Q: What does RPBE ΔSCF on r²SCAN+rVV10 geometries give for a Hf atom (in C11H24HfN3, which has no bond to the surface; bonded to 3 N and 5 C) of reacted HfCp(NMe2)3 (turned into C11H24HfN3 (with H from the slab, with no bond to the surface)) on fully oxygen-covered TiN(111), with the O adatoms extending the N sublattice and a third of them carrying H (coverage 0.62 per nm²) (remark: its lab check passed, but had no case like this; an idealized termination; its calibration, in a metal, may not carry over; other products may be lower; a charge-transfer final state, so the main line may lie higher; less sure for a transition metal in a compound)?
A: The binding energy of the Hf 4f7/2 photoemission line (zero at the Fermi level, calibrated using one measured line) is 16.47 eV.

Q: What does PBEsol ΔSCF on r²SCAN+rVV10 geometries give for a Hf atom (in Cl3Hf; bonded to 3 Cl, and to 3 Ta of the surface) of the adsorbed product of the step HfCl4 → HfCl3* + Cl* on bare Ta(110) surface (coverage 0.81 per nm²) (remark: its lab check passed, but had no case like this; its calibration, in a metal, may not carry over; the product may have lower forms; less sure for a transition metal in a compound)?
A: The binding energy of the Hf 4f7/2 photoemission line (zero at the Fermi level, calibrated using one measured line) is 14.98 eV.